First-principles data

We ran ωB97M-V/SMD//B3LYP-D4 on the aqueous reaction H13FSi9 (SMILES F[Si]12[SiH2][SiH]3[SiH2][SiH]([SiH2][SiH]1[SiH2]3)[SiH2]2) + H2O2 → H13FOSi9 (SMILES F[Si]12O[SiH]3[SiH2][SiH]([SiH2][SiH]([SiH2]3)[SiH2]1)[SiH2]2) + H2O (1 molar in pure water, molecules treated as undissociated, explicit solvent omitted) (remark: checked against only a few measurements) and found that its Gibbs free energy change for the reaction at 25 °C is -506.6 kJ/mol and its ΔE_rxn (electronic) is -523.1 kJ/mol.
When the aqueous reaction Si(NH2)3(N(CH3)2) + HF → CH3(NHCH3) + SiF(NH2)3 (undissociated molecules at 1 mol/L in pure water, no explicit solvent) is calculated with ωB97M-V/SMD//B3LYP-D4 (remark: checked against only a few measurements; the continuum hydrates HF too weakly), the Gibbs free energy change for the reaction at 25 °C is -114.5 kJ/mol and the ΔE_rxn (electronic) is -106.5 kJ/mol.
When the reaction HF + GeF2(GeH3)2 → GeF3(GeH3) + GeH4 in aqueous solution (1 molar in pure water, molecules treated as undissociated, explicit solvent omitted) is calculated with r2SCAN-D4/SMD//B3LYP-D4 (remark: checked against only a few measurements; the continuum hydrates HF too weakly), the Gibbs free energy change for the reaction at 25 °C is -44.1 kJ/mol.
When the reaction H2O + GeHF(GeH3)2 → GeH4 + GeHF(OH)(GeH3) in aqueous solution (1 molar in pure water, molecules treated as undissociated, explicit solvent omitted) is calculated with ωB97M-V/SMD//B3LYP-D4 (remark: checked against only a few measurements), the Gibbs free energy change for the reaction at 25 °C is -17.0 kJ/mol and the ΔE_rxn (electronic) is -0.2 kJ/mol.
We ran r2SCAN-D4/SMD//B3LYP-D4 on the aqueous reaction HF + Si(OH)2(CH2Cl)(OSiH3) → SiH3(OH) + SiF(OH)2(CH2Cl) (undissociated molecules at 1 mol/L in pure water, no explicit solvent) (remark: checked against only a few measurements; the continuum hydrates HF too weakly) and found that its Gibbs free energy change for the reaction at 25 °C is -29.7 kJ/mol.
When the reaction HF + SiH3Br → HBr + SiH3F in aqueous solution (1 molar in pure water, molecules treated as undissociated, explicit solvent omitted) is calculated with DLPNO-CCSD(T)/CBS//B3LYP-D4 plus ωB97M-V/SMD solvation (remark: checked against only a few measurements; the continuum hydrates HF too weakly), the Gibbs free energy change for the reaction at 25 °C is -26.0 kJ/mol.
We ran PBE0-D3(BJ)/SMD//B3LYP-D4 on the aqueous reaction H2O2 + Si(OH)3(OSiF(OH)2) → SiF(OH)2(OOH) + Si(OH)4 (undissociated molecules at 1 mol/L in pure water, no explicit solvent) (remark: checked against only a few measurements) and found that its Gibbs free energy change for the reaction at 25 °C is 33.8 kJ/mol.
When the aqueous reaction Si(NH2)3(NHCH3) + HF → CH3(NH2) + SiF(NH2)3 (undissociated molecules at 1 mol/L in pure water, no explicit solvent) is calculated with LC-ωPBE-D3(BJ)/SMD//B3LYP-D4 (remark: checked against only a few measurements; the continuum hydrates HF too weakly), the Gibbs free energy change for the reaction at 25 °C is -99.7 kJ/mol.
When the aqueous reaction CH3C(O)OOH + H14OSi9 (SMILES O[Si]12[SiH2][SiH]3[SiH2][SiH]([SiH2][SiH]1[SiH2]3)[SiH2]2) → CH3COOH + H14O2Si9 (SMILES O[Si]12O[SiH2][SiH]3[SiH2][SiH]([SiH2][SiH]1[SiH2]3)[SiH2]2) (1 molar in pure water, molecules treated as undissociated, explicit solvent omitted) is calculated with LC-ωPBE-D3(BJ)/SMD//B3LYP-D4 (remark: checked against only a few measurements), the Gibbs free energy change for the reaction at 25 °C is -503.2 kJ/mol.
When the aqueous reaction HF + Si(OH)(NHSiH3)3 → SiH3(NH2) + SiF(OH)(NHSiH3)2 (undissociated molecules at 1 mol/L in pure water, no explicit solvent) is calculated with ωB97M-V/C-PCM//B3LYP-D4 (remark: checked against only a few measurements), the Gibbs free energy change for the reaction at 25 °C is -76.6 kJ/mol.
When the reaction H2O + Si(OH)(SiH3)2(OSiH3) → Si(OH)2(SiH3)(OSiH3) + SiH4 in aqueous solution (1 molar in pure water, molecules treated as undissociated, explicit solvent omitted) is calculated with ωB97M-V/SMD//B3LYP-D4 (remark: checked against only a few measurements), the Gibbs free energy change for the reaction at 25 °C is -128.5 kJ/mol and the ΔE_rxn (electronic) is -113.0 kJ/mol.
We ran ωB97M-V/C-PCM//B3LYP-D4 on the reaction NH2OH + SiH(SiH3)3 → Si(ONH2)(SiH3)3 + H2 in aqueous solution (1 molar in pure water, molecules treated as undissociated, explicit solvent omitted) (remark: checked against only a few measurements) and found that its Gibbs free energy change for the reaction at 25 °C is -35.1 kJ/mol.